With DFT-r2SCAN, we obtain for Cs3SrMg2H9 (P-3m1, #164) an average net Bader charge per Cs atom of 0.74 e, an average net Bader charge per Sr atom of 1.51 e, an average net Bader charge per Mg atom of 1.65 e and an average net Bader charge per H atom of -0.78 e.
With DFT-r2SCAN, we obtain for ZrTiCu (I4mm, #107) an average net Bader charge per Zr atom of 0.44 e, an average net Bader charge per Ti atom of 0.82 e and an average net Bader charge per Cu atom of -1.27 e.
Calculations on HgTl2S (R3m, #160) with r2SCAN+rVV10 yield an average net Bader charge per Hg atom of -0.09 e, an average net Bader charge per Tl atom of 0.51 e and an average net Bader charge per S atom of -0.94 e.
With r2SCAN+rVV10, we obtain for Tl4PbSe3 (I4/mcm, #140) an average net Bader charge per Tl atom of 0.45 e, an average net Bader charge per Pb atom of 0.90 e and an average net Bader charge per Se atom of -0.90 e.
Calculations on CaLaPd5As2 (P4/mmm, #123) with DFT-r2SCAN yield an average net Bader charge per Ca atom of 1.36 e, an average net Bader charge per La atom of 1.67 e, an average net Bader charge per Pd atom of -0.46 e and an average net Bader charge per As atom of -0.35 e.
With r2SCAN+rVV10, we obtain for C14H24Si2 (C2/m) an average net Bader charge per Si atom of 2.96 e, an average net Bader charge per C atom of -0.48 e and an average net Bader charge per H atom of 0.04 e.
Calculations on T2-phase Ta5GeB2 with DFT-r2SCAN yield an average net Bader charge per Ta atom of 0.87 e, an average net Bader charge per Ge atom of -1.49 e and an average net Bader charge per B atom of -1.44 e.
Calculations on CaMg2Pd2Ge2 (R-3m, #166) with DFT-r2SCAN yield an average net Bader charge per Ca atom of 1.45 e, an average net Bader charge per Mg atom of 1.55 e, an average net Bader charge per Pd atom of -1.19 e and an average net Bader charge per Ge atom of -1.08 e.
With DFT-r2SCAN, we obtain for HfZrCTe (R3m, #160) an average net Bader charge per Hf atom of 1.78 e, an average net Bader charge per Zr atom of 1.57 e, an average net Bader charge per C atom of -2.23 e and an average net Bader charge per Te atom of -1.12 e.
Calculations on BaMnCl5 (Cc, #9) with r2SCAN+U+rVV10 yield an average net Bader charge per Ba atom of 1.66 e, an average net Bader charge per Mn atom of 1.59 e and an average net Bader charge per Cl atom of -0.65 e.
With DFT-r2SCAN, we obtain for LaAg2Zn2 (I4/mmm, #139) an average net Bader charge per La atom of 1.58 e, an average net Bader charge per Ag atom of -0.76 e and an average net Bader charge per Zn atom of -0.03 e.
With DFT-r2SCAN, we obtain for ZrFeNi (Imma, #74) an average net Bader charge per Zr atom of 1.34 e, an average net Bader charge per Fe atom of -0.43 e and an average net Bader charge per Ni atom of -0.90 e.